Calculated properties

[r²SCAN+rVV10//rev-vdW-DF2] reaction Ni(CH2CHCH2)(Cp)* → Ni(CH2CHCH2)* + (Cp)* on Ni/Si-terminated NiSi(111) precovered with 2.6 H per nm², supercell area of 1.16 nm² (remark: the same calculation in rev-vdW-DF2 missed its lab check on clean surfaces' barriers; the layer rearranges into a higher form than its reference, and a lower one may exist; the barrier may be too high, as the path starts above the reactants' lowest state; DFT didn't follow the whole path): activation energy from the adsorbed reactant = 0.59 eV